Formula & Symmetry & Theory & Result \\
\hline
Ac2HgO2 & I4/mmm & r2SCAN+rVV10 & EFG V_zz (Hg) 47.0 ×10²¹ V/m²; η_Q(Hg) 0.00; magnitude of C_Q(Hg) 440 MHz; highest zero-field quadrupole resonance frequency of the Hg nuclei 220 MHz \\
K2CrNpSe4 & P2/m & r2SCAN+rVV10 & EFG V_zz (Cr) 0.51 ×10²¹ V/m²; η_Q(Cr) 0.61; magnitude of C_Q(Cr) 1.85 MHz; highest zero-field quadrupole resonance frequency of the Cr nuclei 0.978 MHz \\
CaPtIn3 & Pnma & DFT (r2SCAN) & EFG V_zz (Pt) 3.12 ×10²¹ V/m²; η_Q(Pt) 0.15 \\
Pd2PtGe & P4/mmm & DFT (r2SCAN) & EFG V_zz (Pt) -22.7 ×10²¹ V/m²; η_Q(Pt) 0.00 \\
LaAuSi3 & P2/m & DFT (r2SCAN) & EFG V_zz (Au) -14.7 ×10²¹ V/m²; η_Q(Au) 0.21 \\
SrAuZn2Sn & Imm2 & DFT (r2SCAN) & EFG V_zz (Au) 14.5 ×10²¹ V/m²; η_Q(Au) 0.68 \\
Nb2NiIr & P4/mmm & DFT (r2SCAN) & EFG V_zz (Ir) -4.40 ×10²¹ V/m²; η_Q(Ir) 0.00; magnitude of C_Q(Ir) 86.8 MHz; highest zero-field quadrupole resonance frequency of the Ir nuclei 43.4 MHz \\
Ca3Au2Si4 & C2/m & DFT (r2SCAN) & EFG V_zz (Au) 37.6 ×10²¹ V/m²; η_Q(Au) 0.30; magnitude of C_Q(Au) 497 MHz; highest zero-field quadrupole resonance frequency of the Au nuclei 252 MHz \\
RbAgHgBr5 & C2/c & r2SCAN+rVV10 & EFG V_zz (Hg) 21.0 ×10²¹ V/m²; η_Q(Hg) 0.21; magnitude of C_Q(Hg) 196 MHz; highest zero-field quadrupole resonance frequency of the Hg nuclei 98.9 MHz \\
IrPd3Sn4 & Pm & DFT (r2SCAN) & EFG V_zz (Ir) -6.79 ×10²¹ V/m²; η_Q(Ir) 0.90; magnitude of C_Q(Ir) 134 MHz; highest zero-field quadrupole resonance frequency of the Ir nuclei 75.4 MHz \\
Mg4IrIn & C2/c & DFT (r2SCAN) & EFG V_zz (Ir) -38.0 ×10²¹ V/m²; η_Q(Ir) 0.12; magnitude of C_Q(Ir) 750 MHz; highest zero-field quadrupole resonance frequency of the Ir nuclei 376 MHz \\
MnNiIr2 & I4/mmm & DFT (r2SCAN) & EFG V_zz (Ir) 8.13 ×10²¹ V/m²; η_Q(Ir) 0.00; magnitude of C_Q(Ir) 160 MHz; highest zero-field quadrupole resonance frequency of the Ir nuclei 80.2 MHz \\
YHfIrO6 & P-31c & DFT (r2SCAN) & EFG V_zz (Ir) 21.2 ×10²¹ V/m²; η_Q(Ir) 0.20; magnitude of C_Q(Ir) 418 MHz; highest zero-field quadrupole resonance frequency of the Ir nuclei 211 MHz \\
Ni2IrPt & P4/mmm & DFT (r2SCAN) & EFG V_zz (Ir) 7.64 ×10²¹ V/m²; η_Q(Ir) 0.00 \\
Ba2Pd4PtSn3 & P-4m2 & DFT (r2SCAN) & EFG V_zz (Pt) 1.88 ×10²¹ V/m²; η_Q(Pt) 0.00 \\
MnPtZn2 & I4/mmm & DFT (r2SCAN) & EFG V_zz (Pt) -6.83 ×10²¹ V/m²; η_Q(Pt) 0.23 \\
YMg5Pt & Cmcm & DFT (r2SCAN) & EFG V_zz (Pt) 10.5 ×10²¹ V/m²; η_Q(Pt) 0.05 \\
Ti3MoIr2 & Cmmm & DFT (r2SCAN) & EFG V_zz (Ir) 18.4 ×10²¹ V/m²; η_Q(Ir) 0.03 \\
BiGaO4 & Cmmm & DFT (r2SCAN) & EFG V_zz (Bi) 20.4 ×10²¹ V/m² \\
ScPtZn3 & P21/m & DFT (r2SCAN) & EFG V_zz (Pt) -13.7 ×10²¹ V/m²; η_Q(Pt) 0.41 \\
ordered Hg0.5Cd0.5Te & I-42d & r2SCAN+rVV10 & EFG V_zz (Hg) 0.08 ×10²¹ V/m²; η_Q(Hg) 0.00; magnitude of C_Q(Hg) 0.753 MHz; highest zero-field quadrupole resonance frequency of the Hg nuclei 0.376 MHz \\
MnPt2Zn6 & C2/m & DFT (r2SCAN) & EFG V_zz (Pt) -2.68 ×10²¹ V/m²; η_Q(Pt) 0.62 \\
MgPt6Cu & Fm-3m & DFT (r2SCAN) & EFG V_zz (Pt) 9.17 ×10²¹ V/m²; η_Q(Pt) 0.91 \\
Ag2HgGeTeSe3 & Cm & r2SCAN+rVV10 & EFG V_zz (Hg) 19.9 ×10²¹ V/m²; η_Q(Hg) 0.43; magnitude of C_Q(Hg) 187 MHz; highest zero-field quadrupole resonance frequency of the Hg nuclei 96.1 MHz \\